## BaI4 (space group P-1)
optB88-vdW results
remark: doubtful: it includes the strain energy of another functional's geometry
energy of formation: -1.65 eV per atom

## YRhBi2 (space group P4/nmm)
BEEF-vdW results
remark: doubtful: it includes the strain energy of another functional's geometry
energy of formation: -0.52 eV per atom

## Pd3InSn2 (space group Cmcm)
GGA-PBEsol results
energy of formation: -0.52 eV per atom

## Pb3SnS4 (space group C2/m)
HSE results
remark: doubtful: it includes the strain energy of another functional's geometry
energy of formation: -0.49 eV per atom

## Sr2Y2Au2SeS5 (space group Pm)
SOGGA11 results
energy of formation: -1.47 eV per atom

## CdHg4S2Se3 (space group I-4m2)
DFT-LDA results
remark: doubtful: it includes the strain energy of another functional's geometry
energy of formation: -0.28 eV per atom

## Hf4S7Se (space group Cm), atomically thin sheet, 1-layer-thick film
rev-vdW-DF2 results
remark: doubtful: it includes the strain energy of another functional's geometry
energy of formation: -1.66 eV per atom

## Ga4BP5 (space group R3m)
optB86b-vdW results
remark: doubtful: it includes the strain energy of another functional's geometry
energy of formation: -0.27 eV per atom

## TaNi4P2 (space group P4_2/mnm)
HSE results
remark: doubtful: it includes the strain energy of another functional's geometry
energy of formation: -0.64 eV per atom

## HfSnS4 (space group Imma)
PET-MAD-S 1.6+D3(BJ) (machine-learned potential) results
energy of formation: -1.21 eV per atom

## Cs2MgSn (space group Cmcm)
BEEF-vdW results
energy of formation: -0.17 eV per atom

## Ta3Nb4CN6 (space group I4mm)
DFT-LDA results
energy of formation: -1.30 eV per atom

## PdAg8 (space group I4/mmm)
optB86b-vdW results
remark: doubtful: it includes the strain energy of another functional's geometry
energy of formation: -0.03 eV per atom

## Zr2Se3Te (space group Cm), atomically thin sheet, 1-layer-thick film
DFT-LDA results
remark: doubtful: it includes the strain energy of another functional's geometry
energy of formation: -1.20 eV per atom

## HgAsP (space group R3m)
GGA-PBEsol results
energy of formation: 0.09 eV per atom

## Ag2GeS2Te (space group Imm2)
optB88-vdW results
remark: doubtful: it includes the strain energy of another functional's geometry
energy of formation: -0.23 eV per atom

## InAu3Sn (space group Pmmn)
GGA-PBEsol results
energy of formation: -0.17 eV per atom

## Hg2MgO3 (space group Cmc2_1)
revTPSS results
remark: doubtful: it includes the strain energy of another functional's geometry
energy of formation: -0.98 eV per atom

## Cd2SiGeP3As (space group P1)
PET-MAD-S 1.6 (machine-learned potential) results
energy of formation: -0.21 eV per atom

## YRu2GeC (space group Cmcm)
BLYP results
remark: doubtful: it includes the strain energy of another functional's geometry
energy of formation: -0.49 eV per atom

## La2Cu3Pd3Al (space group P1)
GGA-PBEsol results
energy of formation: -0.49 eV per atom

## SrYCuSTe2 (space group Cmcm)
rSCAN results
remark: doubtful: it includes the strain energy of another functional's geometry
energy of formation: -1.58 eV per atom

## Zr4MoGe3 (space group I4/mcm)
DFT-LDA results
remark: doubtful: it includes the strain energy of another functional's geometry
energy of formation: -0.77 eV per atom

## MgSc3In (space group Cmcm)
PET-MAD-S 1.6 (machine-learned potential) results
energy of formation: -0.27 eV per atom

## MnPtSe3S (space group Pm)
rev-vdW-DF2 results
energy of formation: -0.42 eV per atom

## Ti4AlGeN2 (space group P-6m2)
HSE results
remark: doubtful: it includes the strain energy of another functional's geometry
energy of formation: -1.27 eV per atom

## Ta2Nb2Cr3 (space group P3m1)
r²SCAN results
energy of formation: 0.12 eV per atom

## Au3Ag7 (space group C2/m)
GGA-PBEsol results
energy of formation: -0.05 eV per atom

## Hf4SSe6Te (space group Cm)
r2SCAN+D3(BJ) results
energy of formation: -1.52 eV per atom

## Ru4Cu3Al7 (space group P4/mmm)
rev-vdW-DF2 results
energy of formation: -0.51 eV per atom

## Hf2ZrIn4 (space group P4/mbm)
r²SCAN results
energy of formation: -0.15 eV per atom

## Hg3TeSe2 (space group Cmc2_1)
HSE results
energy of formation: -0.28 eV per atom